First-principles data

r²SCAN+rVV10 gives a neutral In atom on Si's site in clean Si(001)-2×1 with +1.5% in-plane biaxial strain (2.44 nm² cell) (remark: a bare dimer is flat rather than buckled in some state; includes a rearrangement of the surface; on this stretched face a flat dimer may be lower) a mean distance from In in the second atomic layer to its bonded host neighbours of 2.67 angstrom, a d̄(In–host), third layer, under-row site of 2.79 angstrom and a d̄(In–host), fourth layer, under-row site of 2.72 angstrom.